compound  functional  remark  segregation energy from its most stable site in bulk Cu (negative if bound) [eV]
As migration along the Σ5 (210)[001] symmetric tilt grain boundary in fcc Cu  RPBE  the same calculation in r2SCAN missed its lab check  -0.57